Task: estimate the SCC-DFTB (tight binding) result for Si-XII.
Answer: energy with respect to the hexagonal diamond structure 217.3 meV/atom

Task: estimate the vdW-DF-cx result for Ge-III (remark: doubtful: it includes the strain energy of another functional's geometry).
Answer: energy with respect to the hexagonal diamond structure 88.20 meV/atom